Simulation summary

O vacancy with added H and Cl near the interface of nitrided SiO2 on the polar faces of 4H-SiC, d = 0.9 Å into nitrided a-SiO2, interface 1 (4H-SiC Si face, (0001)) by HSE06 (remark: one site in one model; not checked against measurements) => passivation reaction energy (negative if exothermic) exchanging atoms with H2 molecules and Cl2 molecules (Fermi level at mid-gap of 4H-SiC) -2.35 eV, passivation reaction energy (negative if exothermic) from HCl (Fermi level at mid-gap of 4H-SiC) -1.37 eV